Calculations on the surface reaction SiH3Cl_ad → SiH3_ad + Cl_ad on Si-terminated MoSi2(112) (tetragonal phase) in the presence of 5.6 coadsorbed I per nm² (slab area 1.24 × 10⁻¹⁴ cm² per cell) with RPBE//rev-vdW-DF2 (remark: the surface itself rearranges; the barrier may be too high, as the path starts above the reactants' lowest state; the layer rearranges into a higher form than its reference, and a lower one may exist; the search may have missed a lower arrangement of the layer) yield an activation barrier relative to the adsorbed reactant of 2.60 eV and a reverse reaction barrier with respect to separately adsorbed products of 1.17 eV.
Calculations on the 12 O atoms (those within 4 Å of the defect) at interstitial H (charge -1; as H on metal; nearest metals Ga at 1.5 Å, Ga at 2.4 Å, Ga at 2.8 Å, Ga at 3.1 Å and Ga at 3.3 Å) in amorphous In-Ga-Zn-O (In:Ga:Zn = 2:3:1) with r2SCAN meta-GGA (remark: not checked against measurements; a learned potential made the glass; usually not the lowest form at this charge; includes a lasting rearrangement of the glass; without the cell's charged background, about 0.2 eV higher per unit of positive charge) yield an average defect-induced change in the initial-state O 1s binding energy of the same atoms of -0.19 eV.
Calculations on Zr at the coincidence interface of Cu(001) with TiN(001) (one solute atom per 0.83 nm², matched at 13:9 surface cells, rotated by 33.7°, TiN strained by 1.5% and 1.5%) with DFT (PBEsol) (remark: the same calculation in r2SCAN missed its lab check; an idealized interface, with no sites tried inside the TiN) yield a free-surface minus interface segregation energy per solute atom (Rice-Wang, negative = embrittling), with the solute on the TiN fracture surface of 3.50 eV.
With RPBE + transition-state theory with r2SCAN vibrations, we obtain for an Al interstitial in Al1 Pd1 (P2_13) (remark: the same calculation in r2SCAN missed its lab check on diffusion in compounds; its lowest form is Al on Pd's site plus Pd interstitial; the barrier is too low for transition-state theory) a log10(D_defect / cm² s⁻¹) at 300 °C of -3.8.
With RPBE on r2SCAN+rVV10 geometries, we obtain for a wurtzite-phase Al0.67Sc0.33N (0001) layer between two grounded Ti-terminated TiN (111) contacts (8 cation planes thick, ordered alloy with zigzag chains of the rarer cation, rock-salt TiN strained to fit the film, abrupt single-domain model, with 1 N removed and 1 O added for each outermost cation at its top interface, polarized toward the top interface) (remark: not checked against measurements; the electrode is strained by up to 5.6%; a band edge is near the Fermi level in r2SCAN+rVV10, so carriers may spill into the film) a top-interface n-type SBH change from its stoichiometric value of -1.60 eV.
Calculations on the reaction GeH2* → GeH* + H* (decomposition of an adsorbed fragment; the group's H moves to a surface Si atom that is two bonds from its site) bridging the two atoms of one dimer (Si and Si) on otherwise bare Si0.5Ge0.5(001)-2×1 surface, biaxially strained by −2.0% to match the in-plane lattice of Si (slab model with a 2.36 nm² lateral cell) with rev-vdW-DF2//r2SCAN+rVV10 (remark: not checked against measurements; one random arrangement of the alloy; the path was followed in a higher electronic state) yield a reaction energy ΔE of -0.33 eV.
Calculations on the band of the symmetric Si-C stretch of CH3 bonded to Si (one mode per cell) at the reacting site before the step Cl* + SiMe3* → SiMe3Cl (earlier: SiMe3Cl dissociates at its bond to Cl) on bare Ir(111) (1.0 nm² cell) with DFT (PBEsol) yield a mean internuclear distance r of the bonds taking part in the stretch of 1.883 Å.
Calculations on the reaction SiH(CH3)3* → Si(CH3)3* + H* on Ru(0001) precovered with 2.5 acac per nm² (1.59 nm² cell, acac: acetylacetonate) with rev-vdW-DF2 (remark: this method missed its lab check on clean surfaces' barriers; the barrier may be far too high, as the top wasn't joined to the reactant; no saddle, as the path falls straight to the products) yield an E_a along the proposed path (from the adsorbed reactant) of 0.42 eV.
Calculations on Te replacing As at the Ga-core Frank partial of vacancy type in As1 Ga1 (F-43m) (1/3⟨111⟩ partial dislocation, line along ⟨110⟩, fault in the (111) plane, core configuration of lowest energy found, periodic images of the defect 16.0 Å apart along the line) with dielectric-dependent r2SCAN hybrid on r2SCAN geometries (remark: the same calculation in r2SCAN missed its lab check in Si; includes the potential of a charged line, which depends on the cell) yield a defect–dislocation binding energy for q = +1, positive for attraction of 0.41 eV.
With DFT-LDA, we obtain for polar Pca2₁ Hf0.75Zr0.25O2 containing Mg on 3.12% of cation sites together with compensating O-site vacancies on 1.56% of O sites (stress-free, one Hf23Zr8MgO63 SQS, monodomain, 1 = long axis, 3 = polarization direction with fluorite as the nonpolar reference) (remark: not checked against measurements) a 33 component of the piezoelectric strain tensor d of -2.4 pm/V, a 31 component of the piezoelectric strain tensor d of -0.9 pm/V, a 32 component of the piezoelectric strain tensor d of -2.3 pm/V, a 15 component of the piezoelectric strain tensor d of -1.6 pm/V, a 24 component of the piezoelectric strain tensor d of 8.2 pm/V and an effective piezoelectric coefficient d33,f of a clamped film along c of -3.53 pm/V.
With HSE06 hybrid DFT, we obtain for low-density a-InGaZnO4 (4.75 g/cm³) with interstitial H (168-atom supercell, sample 8, E_F at the CBM, referenced to ½H2) (remark: a learned potential made the glass; the activation energy is too high, to judge by measurements) a formation energy of the most stable site plus percolation barrier for migration, charge +1 of 0.46 eV.
With binary-encounter-Bethe (BEB) theory on G0W0 levels//ωB97X-D3(BJ), we obtain for gaseous AlH(OH)2 (name: hydridodihydroxoaluminium) (remark: not checked against measurements) a peak position of the electron-impact ionization cross section of 82 eV.
Calculations on the oxygen vacancy with an added chlorine atom near the interface of SiO2 deposited on the polar faces of GaN (0.7 Å inside the a-SiO2 layer, measured from interface 1 with the Ga-face (0001) of GaN) with HISS (remark: one site in one model; not checked against measurements) yield a binding energy with respect to atomic Cl (positive = exothermic binding), q = +1 → +1 of 4.61 eV, a binding energy with respect to atomic Cl (positive = exothermic binding), q = 0 → 0 of 3.05 eV, a binding energy with respect to free atomic chlorine (positive if favorable) for a Fermi level at the GaN valence band edge of 2.10 eV and an E_bind(Cl) (isolated-atom reference, exothermic positive, E_F at midgap of GaN) of 4.13 eV.
With r2SCAN+rVV10, we obtain for the ligand transfer O* + MoF6 → O-MoF5* + F*, which hands F to a top Al atom (originally bonded to 3 O) on clean amorphous Al2O3 surface (periodic surface cell, 1.11 nm² in area) (remark: not checked against measurements; one patch of a glass that a learned potential made) a ΔE from the separated reactants to the product of -2.58 eV.
Calculations on Br on S's site in Zn4SeS3 (P-43m) (an ordered alloy, with the pure elements as reservoirs) with r2SCAN with HSE06 band edges (remark: not checked against measurements) yield an energy of defect formation with the Fermi level at the gap centre of 0.54 eV and an energetically most favorable charge state, Fermi level halfway between VBM and CBM of 1 e.
With harmonic transition-state theory on RPBE//rev-vdW-DF2, we obtain for the reaction C2H2* → CHC* + H* on Si/Ti-terminated C54-TiSi2(131) (axes a < b < c) a log10 k_fwd (s⁻¹) at 200 °C of -0.7, a log10 k_fwd (s⁻¹) at 300 °C of 1.8, a log10 k_fwd (s⁻¹) at 400 °C of 3.6, a log10(k_rev/s⁻¹) at 300 °C, per site at unit coverages of 6.8 and a log10 of the reaction probability per gas-surface collision at 300 °C of 0.0.
Calculations on the reaction Al(CH3)2* → AlCH3* + CH3* (decomposition of an adsorbed fragment; the group's CH3 moves to a surface In atom that is bonded to its site, and its Al atom bonds to a surface As atom that is two bonds from its site) at two bonded surface atoms (In-CH3 and As-Al(CH3)2) on otherwise adsorbate-free InAs(110) surface (slab model with a 1.57 nm² lateral cell) with rev-vdW-DF2//r2SCAN+rVV10 (remark: r2SCAN+rVV10 missed its lab check on barriers; the surface rearranged as it relaxed) yield an activation barrier from the start of the path of 0.86 eV and a reverse barrier of 0.30 eV.
Calculations on (2,4-dimethylpentadienyl)(ethylcyclopentadienyl)ruthenium adsorbed on bare β-Mo2N(001) (molecularly adsorbed at 0.69 per nm²) with r2SCAN+rVV10 (remark: this method missed its lab check; partly dissociated, with a bond stretched by over 18%; the surface is metastable, as it has a lower form) yield a binding energy to the surface (negative if bound) of -3.81 eV.
With LAK with a full core hole on r2SCAN geometries, we obtain for an O atom (neighbours Ga at 1.83 Å (which has 5 O), Zn at 1.92 Å (4 O), Zn at 1.93 Å (3 O); 2.93 Å from the defect) at an O vacancy (charge 0; the missing O was bonded to 1 Ga and 3 Zn; nearest metals Zn at 1.4 Å, Zn at 1.8 Å, Zn at 1.8 Å, Ga at 3.2 Å and Zn at 3.2 Å) in amorphous Ga-Zn oxide (Ga:Zn = 1:2) (1 eV broadening, energy scale calibrated to ZnO's measured peak) (remark: such values missed their lab check; a learned potential made the glass; includes a lasting rearrangement of the glass) a rising-edge energy at 0.25 Mb in the O K-edge absorption spectrum of 532.43 eV, a centre of gravity of the oxygen K-edge X-ray absorption spectrum over 528–548 eV of 538.37 eV, an O K-edge NEXAFS peak position (1st of 2) of 535.2 eV and an O K-edge XAS peak position (peak 2 of 2) of 544.5 eV.
Calculations on a Ga atom (bonded to 4 O; 3.59 Å from the defect) at interstitial H (charge -1; as H on metal; nearest metals Ga at 1.6 Å, In at 2.2 Å, Zn at 2.6 Å, Zn at 2.7 Å and Ga at 3.6 Å) in amorphous In-Ga-Zn-O (In:Ga:Zn = 1:1:2) with HSE06 on r2SCAN geometries (remark: such values missed their lab check; a learned potential made the glass; usually not the lowest form at this charge; includes a lasting rearrangement of the glass) yield a ⁷¹Ga C_Q of -11.2 MHz.
Calculations on the PtSSe-on-HfS2 bilayer, AbC BcA stacked, with the PtSSe layer ordered Se-Pt-S upward (bottom-up stacking notation, uppercase anions, strained into a commensurate 1×1 cell) with r2SCAN+rVV10 (remark: not checked against measurements) yield a vacuum-aligned VBM (upper-side vacuum as zero, at 0.41 of the Γ-to-K path) of -6.666 eV, a fraction of the VBM state localized on layer 1 from the bottom of 1 %, a fraction of the VBM state localized on layer 2 from the bottom of 99 %, an energy of the conduction band bottom at M with the top-side vacuum level set to zero of -5.838 eV, a CBM weight on layer 1 from the bottom of 99 % and a CBM weight on layer 2 from the bottom of 1 %.
Calculations on chromium impurity atoms dissolved in N1 Ti1 (Fm-3m) (element-rich limits at μ_i = μ_i(pure element) or where a vacancy formation energy reaches zero, other compounds neglected) with optB86b-vdW on r2SCAN geometries (remark: not checked against measurements) yield an equilibrium activation energy for diffusion by the interstitial mechanism, relative to its most stable site (Ti-rich limit) of 6.08 eV and an equilibrium activation energy for diffusion by the interstitial mechanism, relative to its most stable site (N-rich limit) of 8.59 eV.
With r2SCAN meta-GGA, we obtain for a free-standing 3.05 nm thick (10-10) film of TaN (P-6m2) (24 atomic layers, unlike faces with the top one Ta-terminated, 300 K, current along [0001], by projection on atomic spheres) a G_layer/G_total (ballistic, layer 7 from the top, Ta) of 2.0 %, a G_layer/G_total (ballistic, layer 8 from the top, N) of 0.3 %, a G_layer/G_total (ballistic, layer 9 from the top, Ta) of 1.8 %, a G_layer/G_total (ballistic, layer 10 from the top, N) of 0.2 %, a G_layer/G_total (ballistic, layer 11 from the top, Ta) of 1.4 % and a G_layer/G_total (ballistic, layer 12 from the top, N) of 0.2 %.
Calculations on the band of the O-H stretch of weakly hydrogen-bonded OH bonded to Si (one mode per cell) at the reacting site after the step O-H* + SiH2I2 → O-SiH2I* + HI on Q³ α-cristobalite SiO2(101) surface (4.9 SiOH nm⁻²) (computational cell 1.6 nm² in area) with rev-vdW-DF2 (remark: not checked against measurements; the product may have lower forms) yield an out-of-plane IR intensity per cell of 150 km/mol.